Calculated properties

HSE06 hybrid DFT run on AgCuCdSiTe4 (I-4), substitutional vanadium impurity at the silicon site, 1 in 5 (remark: doubtful) finished: calculated widest band gap in the vicinity of the Fermi level = 0.981 eV
DFT-LDA run on Mg3Hg2Se5 (I-4m2), substitutional antimony impurity at the selenium site (next to 4 Hg), 1 in 25 finished: calculated widest band gap in the vicinity of the Fermi level = 0.345 eV, calculated HOMO-LUMO gap = 0.000 eV